First-principles data

compound & symmetry & method & result \\
\hline
orthorhombic manganese phosphide & - & DFT (r2SCAN) & number of electrons in occupied 3d states per Mn atom 5.9; normalized first moment of the occupied Mn 3d projected density of states about E_F -2.57 eV; number of electrons in occupied 3p states per P atom 3.6; normalized first moment of the occupied P 3p projected density of states about E_F -4.76 eV \\
AlAsC2Nb4 & No. 187 & DFT (r2SCAN) & B_0 192 GPa \\
Pb9Rb4 & No. 11 & r2SCAN + SOC & band gap E_g including spin-orbit coupling (r2SCAN) 0.62 eV \\
BBe2BrO3 & No. 167 & r2SCAN shifted to the HSE06 gap & n_o(589 nm) 1.64; index of refraction along c at a wavelength of 589 nm 1.71 \\